Simulation summary

AgCu₂Al intermetallic (Pmmn), (100) facet, 12.9 Å film by r2SCAN meta-GGA -> mean density of states in a window of roughly ±0.2 eV centred on E_F 0.368 states/eV per atom
Ti2Cu3Al (P63/mmc), (10-10) surface, 12.8 Å film by HSE06 hybrid DFT -> mean density of states in a window of roughly ±0.2 eV centred on E_F 0.408 states/eV per atom, spin polarisation in the vicinity of the Fermi level 11.95 %, largest atomic spin magnetic moment 1.444 μ_B
Co₂Pt₂NiAl intermetallic (C2/m), (010) facet, 5.5 Å film by r2SCAN+rVV10 -> mean density of states in a window of roughly ±0.2 eV centred on E_F 0.694 states/eV per atom, spin polarisation in the vicinity of the Fermi level -48.23 %, largest atomic spin magnetic moment 2.072 μ_B
strontium magnesium palladium germanide SrMgPdGe₂ (I-4m2), (100) facet, 8.6 Å film by r2SCAN meta-GGA (remark: doubtful) -> mean density of states in a window of roughly ±0.2 eV centred on E_F 0.454 states/eV per atom
YNbSn intermetallic (P4/nmm), (100) facet, 6.2 Å film by HSE06 hybrid DFT (remark: doubtful) -> mean density of states in a window of roughly ±0.2 eV centred on E_F 0.832 states/eV per atom
Cu2Sb3 (R-3c) by r2SCAN meta-GGA -> mean density of states in a window of roughly ±0.2 eV centred on E_F 0.354 states/eV per atom
Ta₂W₅ intermetallic (R-3m), (0001) facet, 6.4 Å film by DFT-LDA -> mean density of states in a window of roughly ±0.2 eV centred on E_F 1.055 states/eV per atom
Ti₄RhCo intermetallic (P4/mmm), (110) facet, 8.5 Å film by r2SCAN meta-GGA -> mean density of states in a window of roughly ±0.2 eV centred on E_F 0.854 states/eV per atom, spin polarisation in the vicinity of the Fermi level 5.25 %, largest atomic spin magnetic moment 1.359 μ_B
Y2IrNi (P21/m), (100) surface, 15.6 Å film by optPBE-vdW -> mean density of states in a window of roughly ±0.2 eV centred on E_F 0.608 states/eV per atom
RuPd2NiGe2 (P42/nmc), (001) surface, 12.7 Å film by HSE06 hybrid DFT -> mean density of states in a window of roughly ±0.2 eV centred on E_F 0.551 states/eV per atom
PuI3 (Cmcm), sheet, 2 layers by rVV10 (remark: doubtful) -> mean density of states in a window of roughly ±0.2 eV centred on E_F 1.375 states/eV per atom, spin polarisation in the vicinity of the Fermi level 100 %
vanadium(III) sulfide (V₂S₃) (R-3c), (10-11) facet, 9.3 Å film by DFT-LDA -> mean density of states in a window of roughly ±0.2 eV centred on E_F 0.807 states/eV per atom
zirconium vanadium nitride Zr₂VN₂ (C2/m), (110) facet, 16.4 Å film by r2SCAN meta-GGA -> mean density of states in a window of roughly ±0.2 eV centred on E_F 0.492 states/eV per atom
Pd₃Ag₂Sn intermetallic (Cmmm), (010) facet, 12.3 Å film by DFT (PBEsol) -> mean density of states in a window of roughly ±0.2 eV centred on E_F 0.219 states/eV per atom
BaRh4Sn6 (I-42m), (001) surface, 14.4 Å film by optB88-vdW -> mean density of states in a window of roughly ±0.2 eV centred on E_F 0.470 states/eV per atom
palladium phosphide Pd₄P (I4₁/a), (110) facet, 3.6 Å film by v2-sregTM -> mean density of states in a window of roughly ±0.2 eV centred on E_F 0.588 states/eV per atom
Y₃Sb₂Se (P-3m1), (11-20) facet, 6.4 Å film by r2SCAN+D3(BJ)-ATM -> mean density of states in a window of roughly ±0.2 eV centred on E_F 0.450 states/eV per atom
MgZn2-type Na₂K, (10-10) facet, 19.0 Å film by r2SCAN meta-GGA -> mean density of states in a window of roughly ±0.2 eV centred on E_F 0.517 states/eV per atom
PdHg (P213), (110) surface, 11.0 Å film by r2SCAN meta-GGA -> mean density of states in a window of roughly ±0.2 eV centred on E_F 0.330 states/eV per atom
L12 TiIr3 (Pm-3m) by DFT-LDA -> mean density of states in a window of roughly ±0.2 eV centred on E_F 0.687 states/eV per atom, mean carrier speed at the Fermi energy 4.848 10⁵ m/s
PdAu₃In intermetallic (Cmcm), (110) facet, 8.0 Å film by DFT (PBEsol) -> mean density of states in a window of roughly ±0.2 eV centred on E_F 0.402 states/eV per atom
TiNbO4, (110) film, about 7 Å thick ({100} on the underlying tetragonal axes) by HSE06 hybrid DFT -> mean density of states in a window of roughly ±0.2 eV centred on E_F 0.129 states/eV per atom
LaIrRhAs2 (P4/nmm), (100) surface, 8.6 Å film by HSE06 hybrid DFT -> mean density of states in a window of roughly ±0.2 eV centred on E_F 0.275 states/eV per atom
hafnium niobium nitride HfNb₄N₅ (I4/m), (100) facet, 3.5 Å film by HSE06 hybrid DFT -> mean density of states in a window of roughly ±0.2 eV centred on E_F 0.253 states/eV per atom